DFT results

Task: estimate the DFT-r2SCAN result for CaScGaS$_4$ in Imma.
Answer: minimum Ga–S interatomic distance 2.28 angstrom, minimum Sc–S interatomic distance 2.57 angstrom and minimum Ca–S interatomic distance 2.73 angstrom

Task: estimate the DFT-r2SCAN result for YZrNi8B2 in P6/mmm.
Answer: minimum Ni–B interatomic distance 2.01 angstrom, nearest-neighbour spacing d(Ni–Ni) 2.44 angstrom, minimum Y–Ni interatomic distance 2.81 angstrom and minimum Zr–B interatomic distance 2.81 angstrom